First-principles data

DFT (r2SCAN) run on orthorhombic Cs₂MnS₂ (Ibam) finished: largest local magnetic moment (spin contribution) = 4.356 μ_B